DFT results

compound, space group, method, result
Ba2GeSe, Cmcm, r²SCAN+rVV10, N_5d(E_F) of Ba in states/(eV·Ba atom) 0.32; N_4s(E_F) of Ge in states/(eV·Ge atom) 0.018; N_4p(E_F) of Ge in states/(eV·Ge atom) 0.13; N_4p(E_F) of Se in states/(eV·Se atom) 0.013
Zn8In, I4/mmm, r2SCAN, average Bader charge of Zn -0.01 e; average Bader charge of In 0.05 e
monoclinic Pt₄B₃, "C2/c, monoclinic", r2SCAN, elastic tensor component C46 23.7 GPa
La3Re2O10, C2/m, r2SCAN, electron DOS effective mass 3.9 mₑ; conduction band effective density of states N_c at 300 K 2e+20 per cm³; energy of the next same-spin conduction band above the lowest conduction band 0.18 eV; hole effective mass m_h* 12 mₑ; valence band DOS mass 9.6 mₑ; effective density of states in the valence band at 300 K 7.5e+20 per cm³
tetragonal Y₆Sc₂Zn, "P4₂/mnm, tetragonal", r2SCAN, Sc-site V_zz 1.33 ×10²¹ V/m²; EFG asymmetry parameter η at the Sc site 0.18; absolute value of eQV_zz/h at the scandium nucleus 7.08 MHz; frequency of the uppermost Sc NQR line 1.51 MHz; Zn-site V_zz 0.10 ×10²¹ V/m²; EFG asymmetry parameter η at the Zn site 0.56
triclinic U₂Np₃O₁₀, "P1̄, triclinic", r²SCAN+U, "electron occupation of the 5f subshell per neptunium atom 3.7; neptunium 5f band centre (filled states only, valence band top at zero) -1.86 eV; electron occupation of the 2p subshell per oxygen atom 4.7; oxygen 2p band centre (filled states only, valence band top at zero) -4.19 eV"
monoclinic La₂PtSi₂, "C2/m, monoclinic", r2SCAN, "unscreened plasma energy of the conduction electrons 2.01 eV; minimum principal-axis bare plasma energy ħω_p,min 1.58 eV; lowest plasmon excitation energy 13.71 eV; α_s (opaque sample) 52 %; T_vis of a 10 nm film 30 %; width of the hyperbolic frequency range 0.00 eV"
monoclinic Sr₂Pd₃Ga₉, "C2/c, monoclinic", r2SCAN, Sr-site V_zz 0.86 ×10²¹ V/m²; EFG asymmetry parameter η at the Sr site 0.16; absolute value of eQV_zz/h at the strontium nucleus 6.37 MHz; frequency of the uppermost Sr NQR line 1.06 MHz
cubic FrCaBr₃, "Pm3̄m, cubic", r²SCAN+rVV10, volume 36.5 Å³/atom
orthorhombic Na₄Ag₂SbP, "Amm2, orthorhombic", r2SCAN, closest Ag–P contact distance 2.44 Å; closest Ag–Sb contact distance 2.70 Å; d_NN(Na–Na) 3.07 Å; closest Na–P contact distance 3.07 Å
tetragonal Ta₂MoO₆, "P4₂/mnm, tetragonal", r²SCAN+U shifted to the HSE06 gap, refractive index n (λ → ∞) 2.63; clamped-ion dielectric permittivity ε(∞) 6.94; n(589 nm) 2.90; optical anisotropy Δn in the long-wavelength limit 0.783; Δn at 589 nm 1.109; direct absorption edge (α = 1 μm⁻¹) 1.63 eV
Pd3Cu2Ga4, C2/m, r2SCAN, ΔH_f -0.38 eV atom⁻¹
rhombohedral PaOSeI, "R3m, rhombohedral", r²SCAN+rVV10, E_hull 0.0 meV per atom; E_coh per atom 5.72 eV atom⁻¹; density 7.75 g/cm³; E_form (SOC) -2.269 eV atom⁻¹
C5H11N, P21/c, r²SCAN+rVV10, N-site V_zz -9.54 ×10²¹ V/m²; EFG asymmetry parameter η at the N site 0.32; absolute value of eQV_zz/h at the nitrogen nucleus 4.72 MHz; frequency of the uppermost N NQR line 3.91 MHz
monoclinic Rb₂V₃F₈, "C2/m, monoclinic", r²SCAN+U, hole effective mass along the b axis 14 mₑ
La2GdO3, P-3m1, r2SCAN, shear elastic modulus 71.2 GPa; Young's modulus 182 GPa; Poisson's ratio 0.28; density 8.25 g/cm³; bulk modulus B 135 GPa; universal elastic anisotropy (A_U) 0.64